| crystal | case | method | orientationally averaged static dielectric constant, clamped cell | lowest principal static κ at fixed strain | intermediate principal value of the clamped static dielectric tensor | maximum principal value of the clamped static dielectric tensor (constant strain) |
|---|---|---|---|---|---|---|
| monoclinic ZrO<sub>2</sub> of space group P21/c doped with Y (6.25% of cation sites) and Gd (6.25% of cation sites), compensated by vacancies on 3.12% of O sites | zero pressure, one Zr<sub>28</sub>Y<sub>2</sub>Gd<sub>2</sub>O<sub>62</sub> SQS | r2SCAN+rVV10 | 19.4 | 16.7 | 20.0 | 21.6 |